Computed values

Calculations on cubic Fe<sub>8</sub>CN (Fm-3m, #225) with MACE-MPA-0 (machine-learned potential) yield a compression modulus of 225 GPa.
Calculations on monoclinic Sn<sub>2</sub>AsPCl<sub>2</sub> (Pm, #6) with MACE-MPA-0+D3(BJ) (machine-learned potential) yield a compression modulus of 26 GPa.
With SevenNet-0 (machine-learned potential), we obtain for monoclinic Mg<sub>2</sub>CdZn<sub>2</sub>O<sub>5</sub> (Cm, #8) a compression modulus of 114 GPa.
With MACE-MPA-0+D3(BJ) (machine-learned potential), we obtain for HfZrGeSiO8 (I-4) a compression modulus of 225 GPa.